First-principles data

When monoclinic YNbO4 (space group P2/c) is calculated with r2SCAN meta-GGA, the average bond length from Y to its 8 closest atoms is 2.363 angstrom.